| compound | case | method | remark | result |
|---|---|---|---|---|
| low-k organosilicate glass (SiCOH) with a 2:3 CH3:Si ratio (Si₂₇C₁₈O₄₅H₅₄ supercell) | one HF molecule | r²SCAN on r²SCAN+rVV10 geometries | not checked against measurements; the glass is a bond-switching model; in some cells what the saddle joins is unconfirmed, or a lower path may be missing, or the top is approximate, as no saddle converged, or the gas only turns or shifts at the saddle, or one of the path's saddles is unconfirmed, so the barrier may be too low | median Ea for permeation (highest transition state on the easiest route through the glass vs. the free gas, n = 5 cells) -0.11 eV; median Ea for diffusion (highest transition state on the easiest route through the glass vs. the most stable site, n = 5 cells) 0.35 eV |
| low-density amorphous SiO₂ network | one Ar atom, at the migration bottleneck of one glass model, inside a ring with 9 Si and 9 O members, centred 2.78 Å from the nearest atom before gas insertion, tightest contact 2.93 Å from guest Ar to host O | rev-vdW-DF2 on r²SCAN+rVV10 geometries | not checked against measurements; the glass is a bond-switching model | overall permeation barrier along the optimal minimum-energy path (MEP) through the glass, referenced to the isolated gas species 0.02 eV; migration barrier from the lowest-energy site to the highest saddle point on the most favorable path through the glass 0.23 eV |